wolframite-type O4ScTa, tellurium-on-scandium substitution, 1-in-8 replacement / TM / cell spin magnetic moment: 1 μB / maximum atom-resolved spin moment: 0.418 μB